Simulation summary

Q: What does r2SCAN give for a (100) film of IrPtSi2 (about 7 Å thick (on the ordered crystal's own axes), with Ni for the outermost Ir)?
A: The density of electronic states g(E) within roughly 0.2 eV on either side of the Fermi level is 0.357 states/eV per atom.

Q: What does PBEsol give for a (001)-oriented slab of W (approximately 8 Å thick)?
A: The density of electronic states g(E) within roughly 0.2 eV on either side of the Fermi level is 0.817 states/eV per atom.

Task: estimate the PBEsol result for the (11-20) face of trigonal intermetallic NbWMo in P3m1, #156 (9.0 Å thick).
Answer: density of electronic states g(E) within roughly 0.2 eV on either side of the Fermi level 0.723 states/eV per atom

Task: estimate the PBE result for the (110) face of B2 SiRu (4.1 Å thick).
Answer: density of electronic states g(E) within roughly 0.2 eV on either side of the Fermi level 0.773 states/eV per atom

Q: What does PBEsol give for the (110) surface of TiNbCu4 in Amm2 (7.7 Å film)?
A: The density of electronic states g(E) within roughly 0.2 eV on either side of the Fermi level is 0.780 states/eV per atom.

Task: estimate the PBEsol result for the (11-20) surface of Ge3Si2C in P3m1 (5.6 Å film).
Answer: density of electronic states g(E) within roughly 0.2 eV on either side of the Fermi level 0.267 states/eV per atom

Q: What does rev-vdW-DF2 give for the (0001) face of C40 TaGe₂ (11.2 Å thick)?
A: The density of electronic states g(E) within roughly 0.2 eV on either side of the Fermi level is 0.716 states/eV per atom.

Task: estimate the r2SCAN result for the (110) face of tetragonal intermetallic RhAl₃ in P4/mmm, #123 (10.1 Å thick).
Answer: density of electronic states g(E) within roughly 0.2 eV on either side of the Fermi level 0.539 states/eV per atom

Q: What does PW91 give for the (11-20) face of hexagonal intermetallic MnFe₃ in P-6m2, #187 (3.7 Å thick) (remark: doubtful)?
A: The density of electronic states g(E) within roughly 0.2 eV on either side of the Fermi level is 1.671 states/eV per atom.

Q: What does PBE give for the (010) face of orthorhombic intermetallic NbW in Cmmm, #65 (11.2 Å thick)?
A: The density of electronic states g(E) within roughly 0.2 eV on either side of the Fermi level is 0.800 states/eV per atom.

Q: What does r2SCAN give for the (100) face of monoclinic Ti₂V₂CN in C2/m, #12 (10.2 Å thick)?
A: The density of electronic states g(E) within roughly 0.2 eV on either side of the Fermi level is 0.578 states/eV per atom, the spin polarization P close to the Fermi level is 4.43 % and the largest local magnetic moment (spin contribution) is 1.531 Bohr magnetons.

Q: What does r2SCAN give for Ag2NiSn in P4/nmm?
A: The density of electronic states g(E) within roughly 0.2 eV on either side of the Fermi level is 0.416 states/eV per atom.

Task: estimate the PBEsol result for the (001) face of tetragonal magnesium copper arsenide (MgCuAs) in P4/nmm, #129 (12.5 Å thick).
Answer: density of electronic states g(E) within roughly 0.2 eV on either side of the Fermi level 0.084 states/eV per atom

Q: What does rVV10 give for a 2D sheet of monoclinic cadmium iron bromide (CdFeBr₄) in C2/m, #12 (1 layer thick)?
A: The density of electronic states g(E) within roughly 0.2 eV on either side of the Fermi level is 0.577 states/eV per atom, the spin polarization P close to the Fermi level is -100 % and the largest local magnetic moment (spin contribution) is 3.476 Bohr magnetons.

Task: estimate the LDA result for the (010) face of orthorhombic Mn₃S₂Se in Immm, #71 (9.8 Å thick) (remark: doubtful).
Answer: density of electronic states g(E) within roughly 0.2 eV on either side of the Fermi level 0.727 states/eV per atom

Task: estimate the PBE result for the (110) face of B11 TiCu (8.8 Å thick).
Answer: density of electronic states g(E) within roughly 0.2 eV on either side of the Fermi level 0.849 states/eV per atom

Task: estimate the rev-vdW-DF2 result for the (110) face of tetragonal hafnium titanium nitride (HfTiN₂) in P4/mmm, #123 (8.8 Å thick).
Answer: density of electronic states g(E) within roughly 0.2 eV on either side of the Fermi level 0.524 states/eV per atom

Q: What does PW91 give for the (010) face of froodite (Bi₂Pd) (4.3 Å thick)?
A: The density of electronic states g(E) within roughly 0.2 eV on either side of the Fermi level is 0.578 states/eV per atom.

Q: What does LDA give for orthorhombic platinum nickel silicide (PtNiSi₂) in Pmn2₁, #31?
A: The density of electronic states g(E) within roughly 0.2 eV on either side of the Fermi level is 0.252 states/eV per atom.

Task: estimate the PBE result for the (010) surface of HfZr2Ni3Al3 in Amm2 (5.9 Å film).
Answer: density of electronic states g(E) within roughly 0.2 eV on either side of the Fermi level 0.957 states/eV per atom

Task: estimate the r2SCAN+rVV10 result for a 2D sheet of 3R-NbS₂ (1 layer thick).
Answer: density of electronic states g(E) within roughly 0.2 eV on either side of the Fermi level 0.918 states/eV per atom

Q: What does RPBE give for the (110) face of monoclinic manganese antimonide (MnSb₄) in C2/m, #12 (3.9 Å thick)?
A: The density of electronic states g(E) within roughly 0.2 eV on either side of the Fermi level is 0.565 states/eV per atom, the spin polarization P close to the Fermi level is -20.86 % and the largest local magnetic moment (spin contribution) is 3.742 Bohr magnetons.

Task: estimate the PBEsol result for a (111)-oriented slab of Rh (approx. thickness 11 Å, Ir instead of the outermost Rh).
Answer: density of electronic states g(E) within roughly 0.2 eV on either side of the Fermi level 1.319 states/eV per atom

Q: What does PBEsol give for the (110) face of cubic GeNiSi in F-43m, #216 (5.9 Å thick)?
A: The density of electronic states g(E) within roughly 0.2 eV on either side of the Fermi level is 0.557 states/eV per atom.

Q: What does r2SCAN give for the (110) face of tetragonal titanium niobium carbide (TiNbC₂) in P4/mmm, #123 (11.0 Å thick)?
A: The density of electronic states g(E) within roughly 0.2 eV on either side of the Fermi level is 0.325 states/eV per atom.

Q: What does r2SCAN give for AgCu in R-3m?
A: The density of electronic states g(E) within roughly 0.2 eV on either side of the Fermi level is 0.271 states/eV per atom and the average band velocity magnitude at EF is 12.90 10⁵ m/s.

Task: estimate the LDA result for a (110)-oriented slab of Au (approximately 9 Å thick).
Answer: density of electronic states g(E) within roughly 0.2 eV on either side of the Fermi level 0.324 states/eV per atom

Task: estimate the PBEsol result for the (010) face of orthorhombic titanium silicide (TiSi) in Cmmm, #65 (16.4 Å thick).
Answer: density of electronic states g(E) within roughly 0.2 eV on either side of the Fermi level 0.649 states/eV per atom

Task: estimate the PBEsol result for the (11-20) face of rhombohedral intermetallic CoPt in R-3m, #166 (5.3 Å thick).
Answer: density of electronic states g(E) within roughly 0.2 eV on either side of the Fermi level 1.253 states/eV per atom, spin polarization P close to the Fermi level -72.57 % and largest local magnetic moment (spin contribution) 2.023 Bohr magnetons

Task: estimate the PBE result for the (010) face of monoclinic intermetallic HfNbAl₆ in C2/m, #12 (5.8 Å thick).
Answer: density of electronic states g(E) within roughly 0.2 eV on either side of the Fermi level 0.724 states/eV per atom

Q: What does LDA give for a sheet of GaSbTe3 in R3m (1 layer) (remark: doubtful)?
A: The density of electronic states g(E) within roughly 0.2 eV on either side of the Fermi level is 0.278 states/eV per atom.

Q: What does r2SCAN+SOC give for ThCd3 in P63/mmc?
A: The density of electronic states g(E) within roughly 0.2 eV on either side of the Fermi level is 0.458 states/eV per atom.